First-principles data

DFT-r2SCAN gives Mg5S3Cl4 (C2/m) a calculated electronic band gap of 4.30 eV.
DD-r²SCANH gives alpha-lithium aluminate (R-3m) a calculated electronic band gap of 10.72 eV.
DFT-HSE06 gives RbPbSb (Pnma) a calculated electronic band gap of 0.46 eV.
DFT-r2SCAN gives Mn2Ni2GeSb (P-4m2) a calculated electronic band gap of 0.00 eV.
DFT-HSE06 gives Li2Ti2O5 (P4/nmm) a calculated electronic band gap of 5.17 eV.
DFT-HSE06 gives YMnSi (P4/nmm) a calculated electronic band gap of 0.00 eV.
DFT-r2SCAN gives LaPt3Si2 (P6/mmm) a calculated electronic band gap of 0.00 eV.
DFT-r2SCAN predicts that LaPtBeH (P4/nmm) has a calculated electronic band gap of 0.00 eV.
Measurements on ZnSiP2 (I-42d) find a band gap of 2.2 eV (approximate value). DFT-PBE gives chalcopyrite zinc silicon phosphide a calculated electronic band gap of 1.36 eV.
DFT-HSE06 predicts that Ca2CoO4 (Pnma) has a calculated electronic band gap of 3.28 eV.
HSEsol predicts that Hg2SnSe4 (I-4) has a calculated electronic band gap of 0.97 eV.
DFT-HSE06 predicts that CsHgOF (Cmc21) has a calculated electronic band gap of 3.86 eV.
DFT-r2SCAN predicts that ZrMnCoIr (F-43m) has a calculated electronic band gap of 0.00 eV.
DFT-HSE06 gives KNaBi2O4 (C2) a calculated electronic band gap of 2.52 eV.
DFT-HSE06 gives K3NbSe4 (I-43m) a calculated electronic band gap of 2.47 eV.
DD-r²SCANH with spin-orbit coupling gives CsReO2F4 (Cm) a calculated electronic band gap of 7.29 eV.
r²SCAN+rVV10 predicts that YAuS2 (R-3m) has a calculated electronic band gap of 1.69 eV.
DFT-r2SCAN gives ZrCoRhSn (F-43m) a calculated electronic band gap of 0.00 eV.
DFT-PBE gives Y6FeSb2 (P-62m) a calculated electronic band gap of 0.00 eV.
DFT-r2SCAN predicts that ScMgRuAu (F-43m) has a calculated electronic band gap of 0.00 eV.
DD-r²SCANH with spin-orbit coupling gives Na3Y2GaO6 (C2/m) a calculated electronic band gap of 6.63 eV.
DD-RSH-CAM with spin-orbit coupling predicts that Ga6Al2S9 (P3m1) has a calculated electronic band gap of 2.17 eV.
DFT-HSE06 predicts that CuPS (Pnma) has a calculated electronic band gap of 0.56 eV.
r²SCAN+rVV10 predicts that Rb2AgFeCl6 (I4/m) has a calculated electronic band gap of 0.61 eV.